First-principles data

formula	symmetry	case	method	remark	mean transverse strain [%]
Co3NiSiPb	P3m1	ε_[0001] = -0.5%, uniaxial	DFT-PBEsol	-	0.126
ordered AlAs0.5Sb0.5	R3m	ε_[11-20] = -2%, uniaxial	DFT (r2SCAN)	-	0.471
defect chalcopyrite HgGa2S4	-	ε_[001] = +2%, uniaxial	DFT-PBEsol	-	-0.758
gamma-InSe	R3m	ε_[11-20] = -1.6%, uniaxial	PBE+D3(BJ)	-	0.438
hexagonal Mg2Ni	-	ε_[0001] = -2%, uniaxial	DFT (LDA)	-	0.480
GdCo2Si2	I4/mmm	ε_[001] = -1.2%, uniaxial	DFT-PBE	-	0.360
LaErPAs	R3m	ε_[0001] = +1.5%, uniaxial	DFT-PBE	-	-0.449
RuNiCuAl	P4mm	ε_[001] = -2%, uniaxial	DFT-PBEsol	doubtful	0.808
Ti3VC2N2	R-3m	-0.8% uniaxial strain along [0001]	DFT-PBE	-	0.193
TiVCl6	P-31m	ε_[0001] = -0.8%, uniaxial	PBE+D3(BJ)	-	0.125
Mg2Zn3O5	R3m	-2% uniaxial strain along [0001]	DFT-PBE	-	0.552
Ga5AlN6	P3m1	ε_[11-20] = -1%, uniaxial	DFT-PBEsol	-	0.241